Computed values

Formula & Case & Functional & Remark & Result \\
\hline
clean Si(100)-p(2×2) with buckled dimers & Cl atom (bonded to Si of the surface) of reacted HCl (split into Cl (on Si) and H (on Si)), 0.85 nm⁻² coverage & HSE06 ΔSCF on r2SCAN+rVV10 geometries & other products may be lower & chlorine 2p3/2 ionisation energy referred to the adsorbate-free surface's vacuum level after calibration against a single measured line 203.95 eV \\
the reaction Ti(CH3)Cl3* + Al* → Ti(CH3)Cl2* + AlCl* on Al-terminated γ-TiAl(110) & - & RPBE//rev-vdW-DF2 & this method puts whole depositions too far uphill; may include the slab's own magnetism & Δ$_{r}$E for separately adsorbed species -0.62 eV \\
O–Pb pair (neutral atoms, isolated) & lowest electronic state found, relative to the separated-atom limit & scalar-relativistic CCSD(T) & not checked against measurements & interaction energy at a separation of 0.35 Å 2798.7 eV; interaction energy at a separation of 0.4 Å 1965.2 eV; interaction energy at a separation of 0.45 Å 1419.5 eV; interaction energy at a separation of 0.5 Å 1043.1 eV; interaction energy at a separation of 0.6 Å 583.2 eV; interaction energy at a separation of 0.7 Å 340.4 eV \\
BH$_{2}$OC(CF$_{3}$)(CHC(CF$_{3}$)(O))(ads) → BHOC(CF$_{3}$)(CHC(CF$_{3}$)(O))(ads) + H(ads) on Ir(211) & - & harmonic transition-state theory on rev-vdW-DF2 & this method missed its lab check on barriers; a bond is so stretched that an adsorbate may be little more than its pieces; the barrier may be far too high, as the path may not begin at the reactant's lowest pose & log10 of the rate constant of the forward reaction in s⁻¹ at 200 °C 8.5; log10 of the rate constant of the forward reaction in s⁻¹ at 300 °C 9.2; log10 of the rate constant of the forward reaction in s⁻¹ at 400 °C 9.7 \\
amorphous SiO2 with 4.1 OH per nm² & reaction O-H* + HfCl4 → O-HfCl3* + HCl at a full inhibitor layer of (dimethylamino)trimethylsilane (bound by SiMe3(NMe2) + H* → SiC3H9* + C2H7N; 2.8 per nm²), less one molecule per cell,, 1.45 nm² cell & r2SCAN+rVV10 & one patch of a glass that a learned potential made; the slab has a lower form & q$_{Bader}$ of the reacting O atom at the transition state -1.47 e; q$_{Bader}$ of the reacting H atom at the transition state 0.49 e; q$_{Bader}$ of the reacting Hf atom at the transition state 2.51 e; q$_{Bader}$ of the reacting Cl atom at the transition state -0.54 e \\
the aqueous oxidation of the Ga-As bond of Ga(OH)2(H2O)-AsH2 (a cluster model of GaAs) by H2O2 & no further explicit waters, etchant at 1 mol/L, multistep oxidation & PBE0-D3(BJ)/SMD//B3LYP-D4 & this method missed its lab check; the change with temperature is unreliable; B3LYP-D4 and ωB97M-V disagree, so the saddle may be misplaced; the metal has fewer neighbors than in many solids, so may react far more easily than its film; the metal may hold too few waters; ωB97M-V's barriers on metals are below measured ones & common logarithm of the transition-state theory (TST) rate per bond per second in 1 molar etchant at 80 °C -3.6 \\
the Si adatom on Si-terminated C40 VSi2(10-12) & ideal cut, lowest-energy termination & RPBE & the same calculation in r2SCAN missed its lab check on pure metals' adatoms; a lower path may exist; uses lower magnetic states in which it wasn't relaxed; this ideal face wouldn't be stable in equilibrium & hopping barrier across [010] 0.99 eV; diffusion barrier across [010] measured from the lowest-energy metastable state on the pathway 0.94 eV \\
In-Ga-Zn oxide (amorphous, 1:3:6 metal atomic ratio) & O atom (neighbours Ga at 1.87 Å (which has 4 O), Zn at 1.97 Å (4 O), Zn at 1.97 Å (4 O), Zn at 2.25 Å (5 O)), defect-free, melt-quenched sample 2, broadened by 1 eV, energy scale aligned to the experimental peak of ZnO & r2SCAN with a full core hole & such values missed their lab check; a learned potential made the glass & E$_{onset}$ (O K-edge, σ = 0.25 Mb) 532.28 eV; centre of gravity of the oxygen K-edge X-ray absorption spectrum over 528–548 eV 538.62 eV; X-ray absorption peak energy E$_{p}$ (O K edge, 1st of 3 peaks) 535.1 eV; E$_{peak}$ (O K-edge XAS, 2nd of 3 peaks) 537.2 eV; O K-edge photoabsorption peak location (no. 3 of 3) 541.8 eV \\